Simulation summary

- Sr4OF6 (space group P42/nmc): DFT (r2SCAN) occupation n_2p per O atom 5.4, barycentre of the filled part of the O 2p band referenced to the valence band edge Ev -0.06 eV, occupation n_2p per F atom 5.8, barycentre of the filled part of the F 2p band referenced to the valence band edge Ev -3.42 eV
- Ti3V3Pt2 (space group Pmm2): DFT (r2SCAN) average Bader charge of Ti 1.09 e, average Bader charge of V 0.59 e, average Bader charge of Pt -2.52 e
- BaLaAs2Se6 (space group P21/c): r2SCAN+rVV10 shifted to the HSE06 gap index of refraction along b at a wavelength of 589 nm 3.27, refractive index at 589 nm in a direction 42° from the a axis 3.41, refractive index at 589 nm at 46° to the c axis 3.94
- La2NI3 (space group C2/m): r2SCAN+rVV10 mean Bader atomic volume of lanthanum 22.3 Å3, mean Bader atomic volume of nitrogen 19.4 Å3, mean Bader atomic volume of iodine 46.0 Å3
- PdAu6Al (space group Amm2): DFT (r2SCAN) unscreened Drude plasma energy 5.99 eV, lowest principal unscreened plasma frequency 5.61 eV, plasmonic quality factor −ε1/ε2 at 633 nm 1.1, solar absorptance of an opaque sample 27 %, visible transmittance T_vis at a film thickness of 10 nm 38 %, hyperbolic window width 0.00 eV
- C5H10N2O2 (space group P21/c): r2SCAN+rVV10 shifted to the HSE06 gap refractive index n (λ → ∞) 1.58, ε∞ 2.50, real refractive index (589 nm) 1.60, long-wavelength birefringence 0.156, birefringence at 589 nm 0.168, Abbe number (νd) 53
- YMgCo (space group Cmcm): DFT (r2SCAN) shear elastic modulus 27.9 GPa, Young's modulus 71.3 GPa, lateral contraction ratio ν 0.28, volumetric mass density 4.33 g cm⁻³, hydrostatic bulk modulus 52.5 GPa, A^U 1.0
- CuAu3Zn8 (space group Fmmm): DFT (r2SCAN) lightness in the CIE L*a*b* color space 91, a* value -2, CIE 1976 b* coordinate 10, chroma C* 10
- Na2MgHfTe4 (space group P2/m): r2SCAN shifted to the HSE06 gap + spin-orbit coupling refractive index at 589 nm at 33° to the c axis 3.09, index of refraction along b at a wavelength of 589 nm 3.81, refractive index at 589 nm in a direction 15° from the a axis 4.03
- BaAg2HfS4 (space group I222): r2SCAN+rVV10 barycentre of the filled part of the S 3p band referenced to the valence band edge Ev -3.54 eV
- IrPd3Al4 (space group R3): DFT (r2SCAN) (remark: metallic, and in good metals electrons carry most of the heat) B/G ratio 2.62, longitudinal elastic wave velocity (vl) 5.50 km/s, transverse wave speed cT 2.76 km/s, vm 3.10 km/s, Debye temp. 380 K, κL,min 1.0 W m⁻¹ K⁻¹
- Sr2NiRuIn4 (space group Amm2): DFT (r2SCAN) average Bader charge of Sr 1.33 e, average Bader charge of Ni -0.76 e, average Bader charge of Ru -1.07 e, average Bader charge of In -0.21 e
- La3CO2 (space group P-3m1): DFT (r2SCAN) real part of the relative permittivity at 633 nm 3.1, ε″(633 nm) 3.7
- Lu(TeO3)F (space group P21/m): r2SCAN shifted to the HSE06 gap energy at which direct absorption first reaches 1 per micrometre 4.57 eV, calculated excess of the optical onset over the energy gap 0.09 eV, energy at which direct absorption first reaches 10 per micrometre 5.33 eV, direct absorption coefficient at 589 nm 0.00 per μm, η_max of an ideal 0.5 μm thick solar cell (direct transitions only) 0.0 %
- BaAu4Ge3 (space group P4/mmm): DFT (r2SCAN) ρλ along the worst axis 22.2 ×10⁻¹⁶ Ω m²
- SrO2 (space group P42/mnm): r2SCAN + spin-orbit coupling spin splitting ΔEVB 0.00 meV, valence-band spin-splitting coefficient α 0.00 eV Å, spin-splitting energy ΔE (CB) 0.00 meV, conduction-band spin-splitting constant α 0.00 eV Å